[r²SCAN] Ga2MnTi2 (P4/mbm, tetragonal): Ti atomic magnetic moment μ(Ti) = -0.62 Bohr magnetons, Mn atomic magnetic moment μ(Mn) = 3.52 Bohr magnetons, Ga atomic magnetic moment μ(Ga) = -0.04 Bohr magnetons
[r²SCAN+rVV10] PuAg2I6 (R3, rhombohedral): Pu atomic magnetic moment μ(Pu) = 4.43 Bohr magnetons
[r²SCAN+U] Ba4Y2Cu5PdO14 (Fmmm): Pd atomic magnetic moment μ(Pd) = 0.40 Bohr magnetons
[r²SCAN] GdYb3V4O16 (C222): Gd atomic magnetic moment μ(Gd) = 6.87 Bohr magnetons
[r²SCAN] ScFe2Pd8 (C2/m): Sc atomic magnetic moment μ(Sc) = -0.08 Bohr magnetons, Fe atomic magnetic moment μ(Fe) = 3.47 Bohr magnetons
[r²SCAN] LiTiCoH6 (F-43m): Ti atomic magnetic moment μ(Ti) = 0.99 Bohr magnetons, Co atomic magnetic moment μ(Co) = 0.62 Bohr magnetons
[r²SCAN+rVV10] Y3CeCs4Se8 (R-3m, rhombohedral): Ce atomic magnetic moment μ(Ce) = 1.01 Bohr magnetons
[r²SCAN+U] NaNpO5P (C2/c, monoclinic): Np atomic magnetic moment μ(Np) = 2.52 Bohr magnetons
[r²SCAN+rVV10] PuZnTlTe3 (Cmcm, orthorhombic): Pu atomic magnetic moment μ(Pu) = 4.97 Bohr magnetons
[r²SCAN] Rb3CeF8 (I4/mmm): Ce atomic magnetic moment μ(Ce) = -0.04 Bohr magnetons, F atomic magnetic moment μ(F) = 0.13 Bohr magnetons
[r²SCAN+U] MnTa2P6O21 (P2_1/c, monoclinic): Mn atomic magnetic moment μ(Mn) = 4.25 Bohr magnetons
[r²SCAN+U] PuAg2Cs3Cl9 (P-3m1, trigonal): Ag atomic magnetic moment μ(Ag) = -0.13 Bohr magnetons, Pu atomic magnetic moment μ(Pu) = 4.32 Bohr magnetons
[r²SCAN] PtYCa2O6 (P2_1/c, monoclinic): Pt atomic magnetic moment μ(Pt) = 0.34 Bohr magnetons
[r²SCAN] FeCuS4 (P2/m, monoclinic): Cu atomic magnetic moment μ(Cu) = 0.05 Bohr magnetons, Fe atomic magnetic moment μ(Fe) = 0.19 Bohr magnetons
[r²SCAN] SbP4O12 (P21): Sb atomic magnetic moment μ(Sb) = 0.15 Bohr magnetons
[r²SCAN] CuIrNi2 (Pmm2, orthorhombic): Ir atomic magnetic moment μ(Ir) = 0.43 Bohr magnetons, Cu atomic magnetic moment μ(Cu) = 0.03 Bohr magnetons
[r²SCAN] ReK3ClF6 (P4/mbm, tetragonal): Re atomic magnetic moment μ(Re) = 1.47 Bohr magnetons
[r²SCAN+U+rVV10] MnAg2KCl6 (P1, triclinic): Mn atomic magnetic moment μ(Mn) = 4.47 Bohr magnetons
[r²SCAN+U+rVV10] TiSrRbCl6 (Cc, monoclinic): Ti atomic magnetic moment μ(Ti) = 0.83 Bohr magnetons
[r²SCAN] Rh2Sr2O7 (Fd-3m, cubic): Rh atomic magnetic moment μ(Rh) = 0.82 Bohr magnetons
[r²SCAN] Mg4Sc (I4/m, tetragonal): Sc atomic magnetic moment μ(Sc) = 0.20 Bohr magnetons
[r²SCAN] Eu2H3Br (P-3m1, trigonal): Eu atomic magnetic moment μ(Eu) = 6.66 Bohr magnetons
[r²SCAN+U] Sn2Fe10NiBa2O22 (P-3m1, trigonal): Ni atomic magnetic moment μ(Ni) = 1.64 Bohr magnetons
[r²SCAN+U+rVV10] CrMg3I8 (C2/m, monoclinic): Cr atomic magnetic moment μ(Cr) = 3.73 Bohr magnetons
[r²SCAN] MnY2Si (Amm2, orthorhombic): Mn atomic magnetic moment μ(Mn) = 3.77 Bohr magnetons
[r²SCAN+U+rVV10] RbCoScCl6 (C2): Co atomic magnetic moment μ(Co) = 2.68 Bohr magnetons
[r²SCAN] AuPt2Ni3 (P4/mmm, tetragonal): Pt atomic magnetic moment μ(Pt) = 0.39 Bohr magnetons
[r²SCAN] TiNi14Zn (P4/mmm): Ti atomic magnetic moment μ(Ti) = -0.23 Bohr magnetons
[r²SCAN] Ti2Bi (I4/mmm): Ti atomic magnetic moment μ(Ti) = 0.41 Bohr magnetons, Bi atomic magnetic moment μ(Bi) = -0.06 Bohr magnetons
[r²SCAN] Y12ZrIn3 (P4/mmm): Zr atomic magnetic moment μ(Zr) = -0.57 Bohr magnetons
[r²SCAN+U+rVV10] CoCuBr4 (I-4, tetragonal): Cu atomic magnetic moment μ(Cu) = -0.49 Bohr magnetons, Co atomic magnetic moment μ(Co) = 2.58 Bohr magnetons, Br atomic magnetic moment μ(Br) = -0.04 Bohr magnetons
[r²SCAN+U] K3CeCr2O8 (Cm): Ce atomic magnetic moment μ(Ce) = 0.26 Bohr magnetons